monoclinic magnesium sesquicarbide (C2/m) (biaxially strained by +3% in the (100) plane) was studied in DFT-PBEsol, where its volume equals 11.1 Å³ per atom.
tetragonal W5Cr (P4/mmm) (keeping the V5Cr lattice) was studied in DFT-r2SCAN, where its density of states N(E) averaged over approximately E_F ± 0.2 eV equals 0.453 states/eV per atom.
Within DFT (LDA), cubic BaSrScAsO6 (F-43m) is found to have a volume of 12.0 Å³ per atom.
Within DFT-HSE06, cubic Sn3InO (Pm-3m) (biaxially strained by +1% in the (001) plane) is found to have a calculated band gap E_g of 0.00 eV.
orthorhombic CdLa2 (Cmcm) was studied in HSEsol, where its volume equals 32.1 Å³ per atom.
tetragonal RbKNb2O6 (I4mm) was studied in RPA@r2SCAN (remark: doubtful: the cell and its end members may not have kept one structure), where its mixing energy relative to KNbO3 and RbNbO3 in the P4mm structure equals -4.390 meV per atom.
Within DFT-r2SCAN, Hg3SSe2 (P31m) is found to have a heat of formation of -0.24 eV/atom.
orthorhombic Hg4CdSe2Te3 (Imm2) (biaxially strained by -1% in the (010) plane) was studied in DFT-r2SCAN, where its lattice parameter a equals 4.508 angstrom, its b equals 4.600 angstrom, its cell parameter along the c axis equals 31.43 angstrom, its D_calc equals 7.416 g/cm^3, its mean nearest-neighbour (NN) spacing equals 2.751 angstrom and its shortest Hg–neighbor distance in the first coordination shell equals 2.684 angstrom.
tetragonal Cs4TlI4Cl (I4) (ε_[100] = -0.8%, uniaxial) was studied in DFT (LDA), where its energy relative to the unstrained structure equals 0.183 meV per atom and its longitudinal stress in uniaxial tension (+) or compression (−) equals -0.154 GPa.
Within DFT (LDA), trigonal Pb3Sn3S4Se2 (P3m1) is found to have a volume of 24.9 Å³ per atom.
In the lab, K3Sb (P63/mmc) shows a band gap of 1.1 eV (hexagonal, Na3As type, n-type). hexagonal potassium antimonide was studied in DD-RSH-CAM, where its calculated band gap E_g equals 1.05 eV.
tetragonal Ti3Ru2Au (P4/mmm) was studied in PET-OMAD-S (machine-learned potential), where its heat of formation equals -0.58 eV/atom.
As measured, unstrained RbFeSe2 (C2/c) has an ordered moment of 2.66 μB (for Fe, moment perpendicular to chain). monoclinic RbFeSe2 (C2/c) (biaxially strained by +1.6% in the (010) plane) was studied in DFT-PBEsol, where its highest Γ-point phonon frequency of the simulation cell equals 302.1 cm⁻¹, its largest atomic spin magnetic moment equals 2.803 μ_B, its energy relative to the unstrained structure equals 2.403 meV per atom and its half-trace of the in-plane stress tensor (compression negative) equals 0.840 GPa.
monoclinic RbKCaSnO4 (P2/m) was studied in DFT-PBEsol, where its bulk modulus equals 85 GPa.
hexagonal Mo3Rh2Pt (P-6m2) was studied in PBEsol+SOC, where its density of states N(E) averaged over approximately E_F ± 0.2 eV equals 0.864 states/eV per atom.
Experimentally, Mn4N (Pm-3m) at ambient pressure has an ordered moment of 0.9 μB (for Mn, face-centre site). antiperovskite Mn4N (Pm-3m) (at 3 GPa) was studied in HSE03, where its density of states N(E) averaged over approximately E_F ± 0.2 eV equals 0.636 states/eV per atom, its spin polarization near the Fermi level equals -83.49 % and its largest atomic spin magnetic moment equals 4.175 μ_B.
monoclinic K3RbAg2Sb2 (Pm) was studied in DFT-PBEsol, where its longitudinal sound velocity v_l (polycrystalline) equals 2.777 km s⁻¹, its transverse sound velocity v_t of the polycrystalline aggregate equals 1.512 km s⁻¹ and its Debye temperature (elastic) equals 155.0 K.
triclinic NaSr2InI4Br2 (P1) was studied in GAM, where its one-third of the trace of the high-frequency dielectric tensor equals 3.556 and its directionally averaged long-wavelength refractive index equals 1.886.
hexagonal HfZrNbN3 (P6_3mc) was studied in DFT-PBEsol, where its single-crystal elastic constant C33 equals 566.8 GPa, its single-crystal elastic constant C44 equals 138.8 GPa, its Poisson's ratio (Voigt–Reuss–Hill average) equals 0.258, its longitudinal sound velocity v_l (polycrystalline) equals 7.180 km s⁻¹, its transverse sound velocity v_t of the polycrystalline aggregate equals 4.103 km s⁻¹ and its Debye temperature (elastic) equals 606.9 K.
Within DFT-PBEsol, Zn5S2SeTe2 (R3m) is found to have a heat of formation of -0.57 eV/atom.
K2Ca2BiAs (P4mm) (+0.75% biaxial strain in the (001) plane) was studied in r2SCAN+D3(BJ)-ATM, where its calculated smallest valence-to-conduction band gap at the same k-point equals 1.553 eV.
Within DFT-r2SCAN, tetragonal Ca2ZnO2ClBr (I4mm) is found to have a heat of formation of -2.44 eV/atom.
Measurements on SiC (P63mc) find a Young's modulus of 440 GPa (mixed 4H and 6H, ceramic, 1 wt% C added, 0.22 wt% O in powder, mainly 6H), a C11 of 502 GPa (hexagonal (4H, 6H), single crystal, one value given for both 4H and 6H), a C12 of 95 GPa (hexagonal (4H, 6H), single crystal, one value given for both 4H and 6H) and a C13 of 52 GPa (4H, 300 K). Measurements on SiC (phase not stated) find a shear modulus of 179 GPa (ceramic, armour-grade tile, density 3.152 g/cm3, ultrasonic). Within DFT-PBEsol, 4H-silicon carbide (P6_3mc) (P63mc symmetry prior to optimization) is found to have a Voigt–Reuss–Hill shear modulus of 186.0 GPa, an isotropic Young's modulus in the Voigt–Reuss–Hill (VRH) scheme of 436.1 GPa, a single-crystal elastic constant C11 of 496.8 GPa, a single-crystal elastic constant C12 of 113.5 GPa and a single-crystal elastic constant C13 of 57.29 GPa.
Within HISS, cubic AlAu3 (Pm-3m) is found to have a wavenumber of the lowest-lying optical phonon at the Brillouin zone centre (negative if imaginary) of 49.83 cm⁻¹.